Computed values

| compound | space group | method | result | measured |
|---|---|---|---|---|
| tetragonal Ni1 P4 Si3 | I-42m | r2SCAN | density 3.20 g/cm^3; decomposition energy (negative if stable) -14 meV/atom; crystal binding energy relative to isolated atoms 4.32 eV/atom | - |
| trigonal Al1 Ga1 In1 Pt2 | P3m1 | r2SCAN+rVV10 | density 11.61 g/cm^3; decomposition energy (negative if stable) 75 meV/atom; crystal binding energy relative to isolated atoms 5.06 eV/atom; electronic DOS g(E_F) 0.18 per eV per atom | - |
| orthorhombic Nb1 Rh1 Si1 | Pnma | r2SCAN | density 8.47 g/cm^3; decomposition energy (negative if stable) -150 meV/atom; crystal binding energy relative to isolated atoms 6.45 eV/atom; electronic DOS g(E_F) 0.19 per eV per atom | - |
| orthorhombic Cs2 Ge3 Ir2 Pt1 | Cmcm | PBEsol | density 8.71 g/cm^3; decomposition energy (negative if stable) 65 meV/atom; electronic DOS g(E_F) 0.22 per eV per atom | - |
| tetragonal Hf2 Ni4 Sn3 Ta2 Zn1 | P-42m | r2SCAN | density 10.83 g/cm^3; decomposition energy (negative if stable) 73 meV/atom; crystal binding energy relative to isolated atoms 5.26 eV/atom | - |
| monoclinic Ag2 Cd1 Ge1 S4 | Pc | r2SCAN | density 4.76 g/cm^3; crystal binding energy relative to isolated atoms 3.26 eV/atom | Ag2 Cd1 Ge1 S4 (orthorhombic): density = 4.827 g/cm³ (calculated from X-ray cell) |
| Sr3AlN3 | P21/c | r2SCAN+rVV10 | density 4.67 g/cm^3; decomposition energy (negative if stable) 4 meV/atom; crystal binding energy relative to isolated atoms 4.50 eV/atom | - |
| hexagonal Be2 N2 Zr1 | P6_3/mmc | r2SCAN | density 5.29 g/cm^3; crystal binding energy relative to isolated atoms 5.83 eV/atom | - |
| rhombohedral Br1 C16 Ca3 I1 | R3m | r2SCAN+rVV10 | density 2.97 g/cm^3; decomposition energy (negative if stable) 34 meV/atom; crystal binding energy relative to isolated atoms 6.67 eV/atom; electronic DOS g(E_F) 0.14 per eV per atom | - |
| orthorhombic ordered CdTe0.75Se0.25 | Pmn2_1 | r2SCAN | density 5.65 g/cm^3; decomposition energy (negative if stable) 7 meV/atom; crystal binding energy relative to isolated atoms 2.31 eV/atom | - |
| triclinic Cu1 Mo2 O7 | P-1 | r2SCAN+U | density 4.33 g/cm^3; decomposition energy (negative if stable) 32 meV/atom | - |
| triclinic As22 Cr1 Mo1 Se24 Te12 | P1 | r2SCAN+rVV10 | density 5.59 g/cm^3; decomposition energy (negative if stable) 22 meV/atom; crystal binding energy relative to isolated atoms 3.00 eV/atom | - |